Simulation summary

Calculations on the magnesium zinc oxide MgZnO2 (Cm) with LDA yield a volume of 11.5 Å³ per atom.